[HSE06] BaSrAg2Zn2 (P-3m1, no. 164): electronic DOS in a window of about ±0.4 eV centered on the Fermi energy = 0.583 states/eV per atom
[PBEsol] Rh4Ni (Immm, no. 71): unit-cell parameter a = 2.655 Å, b-axis lattice constant = 3.707 Å, c-axis lattice parameter = 13.16 Å, mass per unit volume = 12.06 g/cc, average nearest-neighbor distance = 2.583 Å, shortest interatomic contact = 2.539 Å